Simulation summary

At the r2SCAN+rVV10 level, a free-standing (100) slab of antipolar orthorhombic (Pbca) HfO2 with 5 cation layers (indices based on a 10.0 × 5.2 × 5.0 Å unit cell, bare surfaces) (remark: the same calculation in HSE06 missed its lab check; the k-mesh can miss a band edge) shows an IE from the bulk valence band edge (higher-E_vac face) of 7.98 eV and an ionization energy (IE) from the bulk VBM to the lower of the two faces' vacuum levels of 7.73 eV.